Computed values

Os/NiSi(010) (single adatom, clean surface, Pnma setting with b shortest)
functional: transition-state theory on r2SCAN+rVV10
remark: this method missed its lab check on barriers; the thin slab distorts; the surface is metastable, as it has a lower form; the prefactor is assumed, and may be tenfold off
per-path rate constant for hopping in the lowest-barrier direction at 25 °C: 1.7e-15 s⁻¹
per-path rate constant for hopping in the lowest-barrier direction at 100 °C: 5.7e-10 s⁻¹
per-path rate constant for hopping in the lowest-barrier direction at 250 °C: 0.0011 s⁻¹
per-path rate constant for hopping in the lowest-barrier direction at 400 °C: 3.4 s⁻¹

monoclinic zirconia, Ta atom occupying a Zr lattice site neighboring a Sr atom occupying a Zr lattice site, charge 0, spin 1/2, about C1 symmetry, nucleus: Zr with 7 O at 2.04 to 2.31 Å, 3.91 Å from the atom with the most spin
functional: r2SCAN on HSE06 geometries
remark: this charge is never the stable one; the sign means little, as η is near 1
⁹¹Zr quadrupole coupling constant CQ: 23.0 MHz

Al1 Os1 (#221), Ta dissolved, rich limits from the elemental reference phases or the onset of spontaneous vacancy formation, neglecting secondary compound phases
functional: PBEsol on r2SCAN geometries
remark: the same calculation in r2SCAN missed its lab check; this route is in doubt
equilibrium Ea for Os-vacancy-assisted diffusion from the ground-state site, Os-rich: 5.86 eV
equilibrium activation energy Q for diffusion via Os vacancies in the Al-rich limit, measured from its lowest-energy site: 3.75 eV

a-In-Zn-O (cation ratio In:Zn = 2:1), Zn atom (bonded to 4 O; 3.61 Å from the defect) (the lower in coupling of 2 such) at an O vacancy (charge 0; the missing O was bonded to 1 In and 3 Zn; nearest metals Zn at 1.9 Å, In at 2.2 Å, Zn at 2.3 Å, Zn at 2.3 Å and In at 3.3 Å)
functional: HSE06 on r2SCAN geometries
remark: such values missed their lab check; a learned potential made the glass; includes a lasting rearrangement of the glass; the sign means little, as η is near 1
⁶⁷Zn NMR quadrupolar coupling parameter C_Q: 10.4 MHz

α-alumina (#167), W atom occupying an Al lattice site, net magnetization 2 μB (q = +1), 3 μB (q = 0)
functional: HISS
remark: a lower state was found; such values missed their lab check
classical (Franck-Condon) emission energy for radiative electron capture at charge +1: 3.36 eV
vertical optical ionization energy, electron to the conduction band, initial charge state 0: 5.74 eV
photon energy of vertical emission on hole capture at charge 0, if radiative: 3.71 eV
vertical absorption energy for exciting a valence band electron to the defect at charge +1: 6.09 eV

beta-gallium oxide, Pd atom occupying a Ga lattice site, 6-coordinate Ga site, mean Ga–O bond length 2.00 Å, spin-only moments 0 μB (charge +1) and 1 μB (charge 0)
functional: r2SCAN
remark: such values missed their lab check
reorganization energy in charge state +1, from the optimized geometry of charge state 0: 1.06 eV
Huang–Rhys factor in charge state +1, starting from the geometry of charge state 0: 20
effective mode energy in charge state +1, one-dimensional +1/0 configuration coordinate: 48 meV
reorganization energy in charge state 0, from the optimized geometry of charge state +1: 1.09 eV
Huang–Rhys factor in charge state 0, starting from the geometry of charge state +1: 23
effective mode energy in charge state 0, one-dimensional +1/0 configuration coordinate: 42 meV

formation of SiHBr2* and an adsorbed hydrogen atom from SiH2Br2* on silicon-terminated C49-type TiSi2(021) (Miller indices for a < c < b)
functional: harmonic transition-state theory on rev-vdW-DF2
remark: this method missed its lab check on barriers; the path may rise further; only an estimate, as no saddle converged
200 °C forward rate constant, log10(k/s⁻¹): 8.4
300 °C forward rate constant, log10(k/s⁻¹): 9.0
400 °C forward rate constant, log10(k/s⁻¹): 9.4
log₁₀(k_−1/s⁻¹), reverse step, per site with θ = 1 for each reacting adsorbate, T = 300 °C: 0.3
log10 of the reactive sticking coefficient at 300 °C: -4.1

tungsten carbide (#187), Ca diffusion via vacancies, substitutional on the W site, paired with V_W
functional: r2SCAN
remark: not checked against measurements; activation energies built on it missed their lab check
activation energy for migration within the (001) plane: 4.33 eV
upper limit on the migration energy for diffusion in all three dimensions: 4.49 eV
energy of the highest solute–vacancy exchange transition state above the lowest-energy solute–vacancy pair: 0.87 eV

uncovered (111) face of In2O3 in its bixbyite form, S atom (in SH; bonded to H, and to 2 In of the surface) of reacted H2S (split into SH (on In) and H (on O)), at a coverage of 0.56/nm²
functional: PBEsol ΔSCF on r2SCAN+rVV10 geometries
remark: its lab check passed, but had no case like this; other products may be lower
S 2p3/2 BE (vs. E_vac of the adsorbate-free surface, one-point calibration to experiment): 167.42 eV

amorphous SiO2 with 1.4 free OH per nm², etch step (*O)SiF3 + HF(g) + HF(g) → *OH + HF(g) + SiF4(g) (HF breaking the last Si-O back bond, with a second HF as the proton's relay; once the site has reacted with 2 HF), at the Si that starts bonded to F at 1.56, F at 1.57, F at 1.58 and O at 1.59 Å, whose 1.59 Å bond breaks, 1.45 nm² cell
functional: HSE06-D3(BJ)//r2SCAN+rVV10
remark: r2SCAN+rVV10 missed its lab check on barriers; a lower path may exist; one patch of a glass that a learned potential made; one site of one small amorphous model; the barrier may be largely the molecule's release from another site; the surface is metastable, as it has a lower form
forward barrier from the adsorbed state: 1.46 eV
E(TS) − E(separated reactants): 0.31 eV
reverse barrier from the adsorbed products: 1.19 eV

B_i point defect near the interface of a-Al2O3 on a-InGaZn4O7, within amorphous InGaZn4O7, 1.2 Å off interface 1, attached to 3 O in charge state q = +3, to 3 O in charge state q = +1
functional: HSE06
remark: one site in one model; a metastable level; the glass itself may hold the carrier; includes a wider rearrangement of the stack; not converged with the cell's size; its depth differs with its charge; this method missed its lab check; includes rebonding
vertical charge transition level above the VBM of amorphous InGaZn4O7 (charge +1 → +2): 1.34 eV
lattice relaxation energy following the vertical +1 → +2 transition: 0.22 eV
mass-weighted distortion ΔQ (+2/+1): 29.6 amu^½ Å

ruthenium monosilicide (#221), under uniaxial strain perpendicular to (100), in-plane lattice parameters fixed
functional: r2SCAN
remark: run without spin, though a magnetic state lies lower at the highest stress; past the first instability in r2SCAN
smallest ruthenium–silicon separation at maximum stress between atoms that were neighbours at zero strain: 2.92 angstrom
maximum Ru–Si bond length at peak stress (bonds as defined in the unstrained crystal): 2.92 angstrom